DFT results

rev-vdW-DF2 run on individual iridium atom adsorbed on Si(110) whose outermost atoms are each terminated by one hydrogen atom, allowing chemical reaction with the surface (remark: the same calculation in r2SCAN+rVV10 missed its lab check; it reacts with the surface, and a lower structure may well be missing) finished: adsorption energy relative to the isolated gas-phase atom (positive = exothermic) = 5.61 eV
r2SCAN+rVV10 run on single Pt adatom on hydroxylated α-Al2O3(0001), with 15.3 bridging OH per nm², unreacted adsorbed state (remark: this method missed its lab check) finished: adsorption energy relative to the isolated gas-phase atom (positive = exothermic) = 1.98 eV
r2SCAN+rVV10 run on single ruthenium adatom on the (111) surface of TiN with a full monolayer of fluorine where the next nitrogen layer would be, allowing chemical reaction with the surface (remark: this method missed its lab check; it reacts with the surface, and a lower structure may well be missing; an idealized termination) finished: adsorption energy relative to the isolated gas-phase atom (positive = exothermic) = 2.60 eV
HSE06+D3(BJ)//r2SCAN+rVV10 run on single Ir adatom on α-cristobalite SiO2(101) with 4.9 Cl per nm², unreacted adsorbed state (remark: the same calculation in r2SCAN+rVV10 missed its lab check; rests on an intact structure that is metastable against reacting with the surface) finished: adsorption energy relative to the isolated gas-phase atom (positive = exothermic) = 1.55 eV